Simulation summary

Si: silicon with 1 F and 2 Si added, structure 11c093
functional: r2SCAN
energy from the start: -1.86 eV